DFT results

NiAl5 (P2/m), neutral Ni-on-Al antisite (next to 8 Al and 4 Ni), calculated in a cell of 36 atoms / DFT-PBEsol / density of states N(E) averaged over approximately E_F ± 0.4 eV 0.370 states/eV per atom
W2MoN3 (P-6m2), neutral W-on-Mo antisite, calculated in a cell of 24 atoms / DFT-PBE / density of states N(E) averaged over approximately E_F ± 0.4 eV 0.472 states/eV per atom